{"compound": "a 5-layer stack of BN in Ab Bc Ab Ba Cb stacking", "system": "sites lettered from the bottom, anions in capitals", "method": "r2SCAN+rVV10", "remark": "not checked against measurements", "V_5 − V_4 (mean electrostatic potential at each layer's atoms, layers numbered from the bottom) [mV]": -142.5, "interlayer electron transfer from layer 4 up to layer 5 [×10¹² cm⁻²]": 3.29}